Computed values

crystal & symmetry & case & functional & result \\
\hline
Na$_3$NbS$_2$Se$_2$ & Cmm2 & - & HSE06 & theoretical lowest direct bandgap 3.637 eV \\
Li$_2$MnSiSe$_4$ & I$\bar{4}$2m & under biaxial strain of +0.75% in the (001) plane & HSE06 & max. atomic spin moment m$_s$ 4.516 μB; energy difference ΔE with respect to the unstrained lattice 0.515 meV per atom; average in-plane stress (σ$_{xx}$ + σ$_{yy}$)/2 (tensile > 0) 0.473 GPa \\
Mo$_6$C$_5$ & C2/m & - & HSE06 & volume 11.2 Å3/atom \\
HfZrTi$_2$Cu$_4$Si$_8$ & I4mm & - & CHGNet 0.3.0 (machine-learned potential) & volume 14.6 Å3/atom \\